| Formula | Case | Theory | Remark | Result |
|---|---|---|---|---|
| amorphous 1:1:4 indium-gallium-zinc oxide | O atom (bonded to 1 Ga and 3 Zn; 3.60 Å from the defect) at interstitial H (charge -1; as a hydroxyl; nearest metals Zn at 2.4 Å, Zn at 2.5 Å, Ga at 2.5 Å, Ga at 2.8 Å and In at 3.2 Å) | LAK on r2SCAN geometries | such values missed their lab check; a learned potential made the glass; it may ionize in a larger cell; metals trap two of the electrons, and in HSE06 such forms are almost never as stable as charge +1; includes a lasting rearrangement of the glass | C_Q (e²qQ/h) of ¹⁷O -2.11 MHz |
| non-crystalline InGaZnO4 | O atom (bonded to 1 In and 3 Zn; 2.90 Å from the defect) at an O vacancy holding one H (charge -1; as H on metal; the missing O was bonded to 1 In and 3 Zn; nearest metals In at 1.4 Å, Zn at 2.2 Å, Zn at 2.4 Å, Zn at 3.0 Å and In at 3.2 Å) | HSE06 on r2SCAN geometries | such values missed their lab check; a learned potential made the glass; metals trap two of the electrons, and in HSE06 such forms are almost never as stable as charge +1; includes a lasting rearrangement of the glass | C_Q (e²qQ/h) of ¹⁷O 1.16 MHz |
| amorphous 3:1:2 indium-gallium-zinc oxide | O atom (bonded to 3 In at 2.09 to 2.15 Å), no defects, quench #6 | HSE06 on r2SCAN geometries | such values missed their lab check; a learned potential made the glass | C_Q (e²qQ/h) of ¹⁷O 5.55 MHz |
| amorphous 2:1:1 indium-gallium-zinc oxide | O atom (bonded to 2 In and 1 Ga; to 3 In and 1 Ga without the defect; 3.40 Å from the defect) at an O vacancy holding two H (charge +2; as one H on metal and a hydroxyl; the missing O was bonded to 2 Ga and 1 Zn; nearest metals Ga at 1.8 Å, Ga at 1.9 Å, Zn at 2.1 Å, Ga at 2.5 Å and Ga at 3.7 Å) | HSE06 on r2SCAN geometries | such values missed their lab check; a learned potential made the glass | C_Q (e²qQ/h) of ¹⁷O -4.34 MHz |
| amorphous 4:2:3 indium-gallium-zinc oxide | O atom (bonded to 1 Ga and 2 Zn; 2.03 Å from the defect) at an O vacancy (charge +2; the missing O was bonded to 1 In, 1 Ga and 1 Zn; nearest metals Zn at 2.1 Å, Ga at 2.4 Å, In at 2.5 Å, In at 3.0 Å and Zn at 3.0 Å) | HSE06 on r2SCAN geometries | such values missed their lab check; a learned potential made the glass | C_Q (e²qQ/h) of ¹⁷O 5.56 MHz |
| amorphous In-Ga-Zn oxide (In:Ga:Zn = 5:1:3) | O atom (bonded to 1 In, 1 Ga and 2 Zn at 1.86 to 2.43 Å), defect-free, quenched sample 1 | DFT-r2SCAN | such values missed their lab check; a learned potential made the glass | C_Q (e²qQ/h) of ¹⁷O -2.82 MHz; EFG asymmetry parameter η 0.33 |
| amorphous 5:1:6 indium-gallium-zinc oxide | O atom (bonded to 2 In and 2 Zn; 2.74 Å from the defect) at an O vacancy (charge +2; the missing O was bonded to 2 In and 2 Zn; nearest metals Zn at 2.3 Å, In at 2.4 Å, Zn at 2.5 Å, In at 2.6 Å and Zn at 3.0 Å) | HSE06 on r2SCAN geometries | such values missed their lab check; a learned potential made the glass; the sign means little, as η is near 1 | C_Q (e²qQ/h) of ¹⁷O 1.96 MHz |
| amorphous In-Ga-Zn oxide (In:Ga:Zn = 10:1:1) | O atom (bonded to 3 In and 1 Ga; 3.37 Å from the defect) at an O vacancy holding one H (charge -1; as H on metal; the missing O was bonded to 3 In and 1 Zn; nearest metals In at 1.7 Å, In at 2.0 Å, In at 2.3 Å, In at 3.5 Å and In at 3.9 Å) | HSE06 on r2SCAN geometries | such values missed their lab check; a learned potential made the glass; it may ionize in a larger cell; metals trap two of the electrons, and in HSE06 such forms are almost never as stable as charge +1 | C_Q (e²qQ/h) of ¹⁷O 3.88 MHz |
| amorphous 1:2:1 indium-gallium-zinc oxide | O atom (bonded to 1 In, 1 Ga and 1 Zn; 3.36 Å from the defect) at interstitial H (charge +1; as a hydroxyl; nearest metals In at 2.5 Å, Ga at 2.5 Å, In at 2.6 Å, Ga at 3.0 Å and Ga at 3.0 Å) | HSE06 on r2SCAN geometries | such values missed their lab check; a learned potential made the glass; includes a lasting rearrangement of the glass | C_Q (e²qQ/h) of ¹⁷O 6.02 MHz |
| a-In-Zn-O (cation ratio In:Zn = 5:1) | O atom (bonded to 3 In and 1 Zn; 3.14 Å from the defect) at an O vacancy (charge 0; the missing O was bonded to 4 In; nearest metals In at 2.0 Å, In at 2.1 Å, In at 2.3 Å, In at 2.4 Å and In at 3.5 Å) | DFT-r2SCAN | such values missed their lab check; a learned potential made the glass; it may ionize in a larger cell | C_Q (e²qQ/h) of ¹⁷O 2.13 MHz; EFG asymmetry parameter η 0.51 |
| amorphous 3:1:1 indium-gallium-zinc oxide | O atom (bonded to 1 In and 3 Zn at 1.92 to 2.14 Å), no defects, quench #1 | LAK on r2SCAN geometries | such values missed their lab check; a learned potential made the glass | C_Q (e²qQ/h) of ¹⁷O 0.87 MHz |
| amorphous In-Ga-Zn oxide (In:Ga:Zn = 1:1:2) | O atom (bonded to 1 In and 3 Zn; 3.83 Å from the defect) at an O vacancy (charge +2; the missing O was bonded to 1 In and 3 Zn; nearest metals Zn at 2.0 Å, Zn at 2.0 Å, Zn at 2.3 Å, In at 2.4 Å and In at 3.3 Å) | DFT-r2SCAN | such values missed their lab check; a learned potential made the glass; includes a lasting rearrangement of the glass | C_Q (e²qQ/h) of ¹⁷O 2.16 MHz; EFG asymmetry parameter η 0.74 |
| amorphous In-Ga-Zn oxide (In:Ga:Zn = 2:2:1) | O atom (bonded to 1 In, 1 Ga and 2 Zn at 1.91 to 2.08 Å), defect-free, quenched sample 2 | DFT-r2SCAN | such values missed their lab check; a learned potential made the glass | C_Q (e²qQ/h) of ¹⁷O -1.87 MHz; EFG asymmetry parameter η 0.54 |
| amorphous 4:1:1 indium-gallium-zinc oxide | O atom (bonded to 2 In and 1 Ga; 2.57 Å from the defect) at an O vacancy holding one H (charge +1; as H on metal; the missing O was bonded to 3 In and 1 Zn; nearest metals In at 2.0 Å, In at 2.2 Å, Zn at 2.3 Å, In at 2.4 Å and Zn at 3.2 Å) | HSE06 on r2SCAN geometries | such values missed their lab check; a learned potential made the glass | C_Q (e²qQ/h) of ¹⁷O 5.27 MHz |
| non-crystalline Ga2O3 | O atom (bonded to 3 Ga; 2.55 Å from the defect) at interstitial H (charge -1; as H on metal; nearest metals Ga at 1.6 Å, Ga at 1.9 Å, Ga at 2.8 Å, Ga at 2.9 Å and Ga at 2.9 Å) | DFT-r2SCAN | such values missed their lab check; a learned potential made the glass; usually not the lowest form at this charge | C_Q (e²qQ/h) of ¹⁷O 6.03 MHz; EFG asymmetry parameter η 0.17 |
| a-In-Zn-O (cation ratio In:Zn = 1:1) | O atom (bonded to 4 In at 2.08 to 2.49 Å), no defects, quench #1 | r2SCAN with semicore states | such values missed their lab check; a learned potential made the glass | C_Q (e²qQ/h) of ¹⁷O 2.66 MHz |
| a-In-Ga-O (cation ratio In:Ga = 1:5) | O atom (bonded to 1 In and 2 Ga; 3.52 Å from the defect) at interstitial H (charge +1; as a hydroxyl; nearest metals In at 2.4 Å, Ga at 2.5 Å, In at 2.6 Å, Ga at 3.0 Å and Ga at 3.4 Å) | LAK on r2SCAN geometries | such values missed their lab check; a learned potential made the glass | C_Q (e²qQ/h) of ¹⁷O 5.41 MHz |
| amorphous In-Ga oxide (In:Ga = 3:1) | O atom (bonded to 4 In; 2.79 Å from the defect) at interstitial H (charge -1; as H on metal; nearest metals In at 1.9 Å, In at 2.0 Å, Ga at 2.8 Å, Ga at 3.2 Å and In at 3.4 Å) | HSE06 on r2SCAN geometries | such values missed their lab check; a learned potential made the glass; usually not the lowest form at this charge | C_Q (e²qQ/h) of ¹⁷O -2.03 MHz |
| a-Ga-Zn-O (cation ratio Ga:Zn = 5:1) | O atom (bonded to 3 Ga; 3.80 Å from the defect) at interstitial H (charge -1; as H on metal; nearest metals Ga at 1.5 Å, Ga at 2.0 Å, Ga at 3.2 Å, Zn at 3.3 Å and Ga at 3.6 Å) | LAK on r2SCAN geometries | such values missed their lab check; a learned potential made the glass; usually not the lowest form at this charge; includes a lasting rearrangement of the glass | C_Q (e²qQ/h) of ¹⁷O 4.15 MHz |
| amorphous In-Zn oxide (In:Zn = 1:2) | O atom (bonded to 3 In and 1 Zn at 2.04 to 2.25 Å), defect-free, quenched sample 1 | r2SCAN with semicore states | such values missed their lab check; a learned potential made the glass | C_Q (e²qQ/h) of ¹⁷O -2.60 MHz |
| amorphous In-Zn oxide (In:Zn = 1:3) | O atom (bonded to 2 In and 2 Zn; 3.98 Å from the defect) at interstitial H (charge -1; as a hydroxyl; nearest metals Zn at 2.4 Å, Zn at 2.5 Å, Zn at 2.6 Å, Zn at 2.6 Å and Zn at 2.7 Å) | DFT-r2SCAN | such values missed their lab check; a learned potential made the glass; it may ionize in a larger cell; metals trap two of the electrons, and in HSE06 such forms are almost never as stable as charge +1 | C_Q (e²qQ/h) of ¹⁷O 3.35 MHz; EFG asymmetry parameter η 0.23 |
| non-crystalline In2O3 | O atom (bonded to 4 In; 3.09 Å from the defect) at interstitial H (charge -1; as H on metal; nearest metals In at 1.9 Å, In at 2.0 Å, In at 2.8 Å, In at 2.8 Å and In at 3.3 Å) | DFT-r2SCAN | such values missed their lab check; a learned potential made the glass; usually not the lowest form at this charge | C_Q (e²qQ/h) of ¹⁷O 1.13 MHz; EFG asymmetry parameter η 0.78 |
| a-Ga-Zn-O (cation ratio Ga:Zn = 1:2) | O atom (bonded to 1 Ga and 2 Zn; to 1 Ga and 3 Zn without the defect; 3.86 Å from the defect) at interstitial H (charge -1; as a hydroxyl; nearest metals Zn at 2.5 Å, Zn at 2.7 Å, Zn at 2.8 Å, Ga at 2.9 Å and Ga at 3.0 Å) | DFT-r2SCAN | such values missed their lab check; a learned potential made the glass; it may ionize in a larger cell; metals trap two of the electrons, and in HSE06 such forms are almost never as stable as charge +1 | C_Q (e²qQ/h) of ¹⁷O 4.55 MHz; EFG asymmetry parameter η 0.75 |
| amorphous 1:4:1 indium-gallium-zinc oxide | O atom (neighbours Ga at 1.82 Å (which has 4 O), Ga at 1.88 Å (4 O), Zn at 1.99 Å (4 O); H at 2.27 Å; 2.27 Å from the defect) at interstitial H (charge -1; as H on metal; nearest metals Ga at 1.6 Å, Ga at 1.7 Å, Ga at 2.9 Å, Ga at 3.1 Å and Ga at 3.2 Å) | LAK on r2SCAN geometries | such values missed their lab check; a learned potential made the glass; usually not the lowest form at this charge; the sign means little, as η is near 1 | C_Q (e²qQ/h) of ¹⁷O -4.97 MHz; EFG asymmetry parameter η 0.97 |
| amorphous 1:3:6 indium-gallium-zinc oxide | O atom (neighbours Ga at 1.80 Å (which has 3 O), Ga at 1.85 Å (3 O), Zn at 2.03 Å (4 O); 2.58 Å from the defect) at an O vacancy holding one H (charge -1; as H on metal; the missing O was bonded to 1 Ga and 3 Zn; nearest metals Ga at 1.8 Å, Zn at 1.9 Å, Zn at 2.2 Å, Zn at 2.6 Å and Zn at 3.3 Å) | LAK on r2SCAN geometries | such values missed their lab check; a learned potential made the glass; metals trap two of the electrons, and in HSE06 such forms are almost never as stable as charge +1 | C_Q (e²qQ/h) of ¹⁷O 3.90 MHz; EFG asymmetry parameter η 0.68 |
| amorphous 1:3:2 indium-gallium-zinc oxide | O atom (bonded to 3 Ga; 3.73 Å from the defect) at interstitial H (charge +1; as a hydroxyl; nearest metals Ga at 2.5 Å, In at 2.6 Å, Zn at 2.7 Å, Ga at 2.9 Å and Ga at 3.3 Å) | HSE06 on r2SCAN geometries | such values missed their lab check; a learned potential made the glass | C_Q (e²qQ/h) of ¹⁷O 5.23 MHz |
| a-In-Ga-O (cation ratio In:Ga = 2:1) | O atom (bonded to 2 In and 1 Ga; 2.76 Å from the defect) at an O vacancy (charge 0; the missing O was bonded to 2 In and 1 Ga; nearest metals In at 1.5 Å, In at 1.8 Å, Ga at 1.9 Å, Ga at 3.5 Å and In at 3.6 Å) | LAK on r2SCAN geometries | such values missed their lab check; a learned potential made the glass | C_Q (e²qQ/h) of ¹⁷O 3.80 MHz |
| amorphous In-Ga-Zn oxide (In:Ga:Zn = 2:1:2) | O atom (bonded to 2 In and 2 Zn; 3.30 Å from the defect) at an O vacancy holding one H (charge -1; as H on metal; the missing O was bonded to 2 In and 2 Zn; nearest metals In at 2.2 Å, In at 2.2 Å, Zn at 2.5 Å, Zn at 2.9 Å and Zn at 3.0 Å) | DFT-r2SCAN | such values missed their lab check; a learned potential made the glass; it may ionize in a larger cell; metals trap two of the electrons, and in HSE06 such forms are almost never as stable as charge +1; includes a lasting rearrangement of the glass | C_Q (e²qQ/h) of ¹⁷O 2.31 MHz; EFG asymmetry parameter η 0.19 |